monoclinic Ga$_2$O$_3$, C–C defect pair (CO–CO), most favourable atomic arrangement for each defect charge by HSE06 (remark: not checked against measurements) → formation enthalpy change ΔH$_f$ of the defect (q = +2, E$_F$ = E$_{VBM}$) at -1.5% hydrostatic volumetric strain 152 meV, formation enthalpy change ΔH$_f$ of the defect (q = +2, E$_F$ = E$_{VBM}$) at +1.5% hydrostatic volumetric strain -156 meV, ΔE$_{form}$ (-2% biaxial strain, (001) plane, q = +2, E$_F$ at VBM) 127 meV, ΔE$_{form}$ (+2% biaxial strain, (001) plane, q = +2, E$_F$ at VBM) 74 meV, formation energy change ΔE$_{form}$ at the VBM for defect charge +2 (uniaxial stress ∥ [100], -1% strain) -58 meV, formation energy change ΔE$_{form}$ at the VBM for defect charge +2 (uniaxial stress ∥ [100], +1% strain) 61 meV
wurtzite ZnO (P6$_3$mc), Ge atom occupying a Zn lattice site (GeZn), most favourable atomic arrangement for each defect charge by HSE06 (remark: not checked against measurements) → formation enthalpy change ΔH$_f$ of the defect (q = +2, E$_F$ = E$_{VBM}$) at -1.5% hydrostatic volumetric strain 76 meV, formation enthalpy change ΔH$_f$ of the defect (q = +2, E$_F$ = E$_{VBM}$) at +1.5% hydrostatic volumetric strain -80 meV, ΔE$_{form}$ (-2% biaxial strain, (001) plane, q = +2, E$_F$ at VBM) 167 meV, ΔE$_{form}$ (+2% biaxial strain, (001) plane, q = +2, E$_F$ at VBM) -181 meV, formation energy change ΔE$_{form}$ at the VBM for defect charge +2 (uniaxial stress ∥ [100], -1% strain) 57 meV, formation energy change ΔE$_{form}$ at the VBM for defect charge +2 (uniaxial stress ∥ [100], +1% strain) 7 meV